First-principles data

formula & case & functional & remark & free energy of the pre-reaction complex with respect to the isolated reactants at 25 °C [kJ mol⁻¹] & G(TS1) − ΣG(isolated reactants) at 25 °C (Si–O bond formation and 2 H transfers) [kJ mol⁻¹] & Gibbs free energy at 25 °C of adduct intermediate Int1 referenced to the infinitely separated reactants [kJ mol⁻¹] & ΔG(separated reactants → TS2) at 25 °C (H transfer) [kJ mol⁻¹] & G$_{rel}$ of intermediate 2 (adduct, 25 °C, reference: reactants at infinite separation) [kJ mol⁻¹] & G(TS3) − G(separated reactants) at 25 °C for Si–O bond breaking with 2 H transfers [kJ mol⁻¹] \\
\hline
the aqueous cleavage of the Si-O bond of Si(OH)3-OAl(OH)2(H2O) (a cluster model of a silicate of Al) by H3PO4 & 3 further explicit waters, etchant at 1 mol/L, associative path & LC-ωPBE-D3(BJ)/SMD//B3LYP-D4 & this method missed its lab check; includes the metal's uptake of water; the metal may hold too few waters; forms with a further bridge, which can be much lower, were left out & -11.5 & 38.2 & 23.3 & 36.7 & 30.0 & 40.7 \\